ordered Ga0.25Al0.75P [#215], point defect K_Ga, ordered phase of the alloy | DD-RSH-CAM | distance between K and its nearest neighbor P in the -2 charge state 2.80 Å | distance of the K atom from the lattice site, charge -2 0.36 Å